Formula; Symmetry; Case; Functional; Remark; Net spin on all the Co atoms [electrons]; Net spin on all the Hf atoms [electrons]; Net spin on all the O atoms [electrons]
monoclinic HfO2; P21/c; interstitial Co, charge +3, spin 1, about Ci symmetry; PBEsol on HSE06 geometries; another electronic state than HSE06's; 1.58; 0.01; 0.42